[r2SCAN shifted to the HSE06 gap] Na2Nb2Se3S (space group P3m1): calculated blueshift of the absorption onset from the bandgap = 0.51 eV, E_onset (direct absorption, α = 10/μm) = 1.65 eV, direct optical absorption coefficient α at λ = 589 nm = 37 per μm, photovoltaic efficiency limit of a 0.5 μm film from direct optical transitions = 18.7 %
[r2SCAN shifted to the HSE06 gap] Ca1 O4 Re1 (space group Pbcn): calculated blueshift of the absorption onset from the bandgap = 0.07 eV, E_onset (direct absorption, α = 10/μm) = 1.66 eV, direct optical absorption coefficient α at λ = 589 nm = 41 per μm, photovoltaic efficiency limit of a 0.5 μm film from direct optical transitions = 25.0 %
[r2SCAN+rVV10 shifted to the HSE06 gap] RbPbI2F (space group P4/mmm): calculated blueshift of the absorption onset from the bandgap = 0.02 eV, E_onset (direct absorption, α = 10/μm) = 2.82 eV, direct optical absorption coefficient α at λ = 589 nm = 0.00 per μm, photovoltaic efficiency limit of a 0.5 μm film from direct optical transitions = 19.4 %
[r2SCAN+rVV10 shifted to the HSE06 gap] C11H8Cl4N3ORe (space group P-1): calculated blueshift of the absorption onset from the bandgap = 0.06 eV, E_onset (direct absorption, α = 10/μm) = 2.09 eV, photovoltaic efficiency limit of a 0.5 μm film from direct optical transitions = 20.9 %
[r2SCAN shifted to the HSE06 gap] Cu3 La1 O6 Sr2 (space group P4/mmm): calculated blueshift of the absorption onset from the bandgap = 0.55 eV, E_onset (direct absorption, α = 10/μm) = 3.48 eV, direct optical absorption coefficient α at λ = 589 nm = 0.00 per μm, photovoltaic efficiency limit of a 0.5 μm film from direct optical transitions = 4.3 %
[r2SCAN+rVV10 shifted to the HSE06 gap] Na4 Np1 Se8 Y3 (space group R-3m): calculated blueshift of the absorption onset from the bandgap = 0.07 eV, E_onset (direct absorption, α = 10/μm) = 2.91 eV, direct optical absorption coefficient α at λ = 589 nm = 1.9 per μm, photovoltaic efficiency limit of a 0.5 μm film from direct optical transitions = 21.2 %
[r2SCAN shifted to the HSE06 gap] InNbO3 (space group R-3): calculated blueshift of the absorption onset from the bandgap = 0.67 eV, E_onset (direct absorption, α = 10/μm) = 2.79 eV, direct optical absorption coefficient α at λ = 589 nm = 0.39 per μm, photovoltaic efficiency limit of a 0.5 μm film from direct optical transitions = 12.5 %
[r2SCAN shifted to the HSE06 gap] Mg3HgO4 (space group Cmmm): calculated blueshift of the absorption onset from the bandgap = 0.93 eV, E_onset (direct absorption, α = 10/μm) = 3.83 eV, direct optical absorption coefficient α at λ = 589 nm = 0.00 per μm, photovoltaic efficiency limit of a 0.5 μm film from direct optical transitions = 3.7 %